compound, symmetry, method, remark, result, expt.
tetragonal As2OSr4, I4/mmm, DFT (r2SCAN), -, average volume per atom 27.4 Å³/atom, -
orthorhombic InPt3Sn5, Imm2, DFT (r2SCAN), -, calculated energy band gap 0.00 eV, -
monoclinic AuCsO12U2V2, Pc, DFT (r2SCAN), -, formation energy from the elements -2.66 eV atom⁻¹, -
tetragonal Ga2Nd2O7Sr(1 1 2), P42/mnm, DFT (r2SCAN), -, surface energy 1.40 J m⁻², -
rhombohedral Al2MgTe4, R-3m, r²SCAN+rVV10, -, crystallographic density D_x 4.51 g cm⁻³; energy relative to competing phases 32 meV per atom; atomization energy per atom 3.42 eV atom⁻¹, -
rhombohedral O3W2(10-17), R-3c, r²SCAN+U, may be polar, surface energy 1.89 J m⁻², -
tetragonal Ba6In2O10, I4/m, an optimally tuned hybrid with spin-orbit coupling, -, calculated energy band gap 5.36 eV, -
monoclinic Cl4NaOTa, C2, r²SCAN+rVV10, -, magnetic moment 0.00 μB per atom, -
tetragonal CoGa2, P4/mmm, DFT (r2SCAN), -, bulk elastic modulus 133 GPa, -
ZnV2Si21O48, C2, r²SCAN+rVV10, -, modulus of elasticity in shear 36 GPa; Young's modulus E 83 GPa, -
orthorhombic AlHo2Ni2, Immm, DFT (r2SCAN), -, modulus of elasticity in shear 40 GPa; Young's modulus E 106 GPa, -
tetragonal Ir4Ru, I4/m, DFT (r2SCAN), -, calculated energy band gap 0.00 eV, -
Zn3BeO4, Pmn21, hybrid DFT (HSE06), -, calculated energy band gap 3.51 eV, -
hexagonal CaO(10-10), P63/mmc, DFT (r2SCAN), -, surface energy 1.07 J m⁻², "CaO (Fm-3m): mean surface energy = 1.37 J/m² (296 K, surface enthalpy from heat of dissolution of powder, heat of solution calorimetry)"
tetragonal CuGeLiS4Zn, I-4, DFT (r2SCAN), -, formation energy from the elements -0.80 eV atom⁻¹, -
tetragonal Sb2SrTh3, P4/nmm, r²SCAN+rVV10, -, bulk elastic modulus 65 GPa, -